Simulation summary

PBEsol ΔSCF on r²SCAN geometries gives Nb on Sn's site next to a vacancy of Sn in rutile SnO2 [P42/mnm] (charge -3, atom: Nb with 6 O at 1.82 to 2.17 Å, part of the defect) (remark: such values missed their lab check, which had only other elements; less sure, as charge may have moved towards the hole) a Nb 3d core-level binding energy shift relative to substitutional Nb on the Sn site in charge state +1 of -2.05 eV.